## PbNiCe (F-43m, cubic), temperature: 300
Boltzmann equation in r²SCAN results
lattice thermal conductivity (κxx + κyy + κzz)/3 at 300 K in r2SCAN: 7.31 W m⁻¹ K⁻¹
r2SCAN BTE phonon thermal conductivity κph in the direction of poorest heat conduction at 300 K: 7.31 W m⁻¹ K⁻¹
κL anisotropy (max/min) at 300 K from the r²SCAN phonon BTE: 1.00
mean relative phonon linewidth at 300 K (BTE, r2SCAN): 0.95 %
proportion of κL due to wave-like phonon tunnelling at 300 K (Boltzmann equation, r2SCAN): 1.39 %

## RuGaAl (Fdd2), temperature: 300
Boltzmann equation in r²SCAN results
lattice thermal conductivity (κxx + κyy + κzz)/3 at 300 K in r2SCAN: 11.2 W m⁻¹ K⁻¹
r2SCAN BTE phonon thermal conductivity κph in the direction of poorest heat conduction at 300 K: 9.73 W m⁻¹ K⁻¹
κL anisotropy (max/min) at 300 K from the r²SCAN phonon BTE: 1.35
mean relative phonon linewidth at 300 K (BTE, r2SCAN): 0.85 %
proportion of κL due to wave-like phonon tunnelling at 300 K (Boltzmann equation, r2SCAN): 1.46 %